Calculated properties

Q: What does PBEsol give for MgIn2SnN4 (space group I-42m)?
A: The bulk modulus B is 131 GPa.

Task: estimate the HSE06 result for La2Rh3Ag (space group R-3m).
Answer: bulk modulus B 123 GPa